First-principles data

r2SCAN+D4 gives BaSrZnTeO₆ (Cm, monoclinic) a formation energy of -2.26 eV per atom.

DFT (PBEsol) gives MnVCo₆Al₄ (I4/mmm, tetragonal) a formation energy of -0.44 eV per atom.

HSE06 hybrid DFT gives Ba2GaTe4 (P21/m) a formation energy of -1.31 eV per atom.

HSE06 hybrid DFT gives MgTiCuPt (F-43m, cubic) (remark: doubtful: it includes the strain energy of another functional's geometry) a formation energy of -0.58 eV per atom.

r2SCAN+SOC predicts that Ta3Pb (P4/mmm) has a formation energy of 0.17 eV per atom.

DFT-LDA predicts that SrGa2Te4 (Cccm) has a formation energy of -0.72 eV per atom.

PET-OMAD-S (machine-learned potential) gives CdHg₃SSeTe₂ (Amm2, orthorhombic) a formation energy of -0.23 eV per atom.

DFT (PBEsol) gives Cs₂KLa₃Te₅Se (P1, triclinic) a formation energy of -1.50 eV per atom.

rVV10 predicts that Sb₂O₂Se (P2₁/m, monoclinic) has a formation energy of -0.91 eV per atom.

PET-OMat-S (machine-learned potential) predicts that BaNi₂Cu₃ (P6/mmm, hexagonal) has a formation energy of 0.04 eV per atom.

DFT-LDA gives HfZr₂SSe₅ (P3m1, trigonal) (remark: doubtful: it includes the strain energy of another functional's geometry) a formation energy of -1.39 eV per atom.

r2SCAN+SOC predicts that YPt₃B₂ (P6/mmm, hexagonal) has a formation energy of -0.60 eV per atom.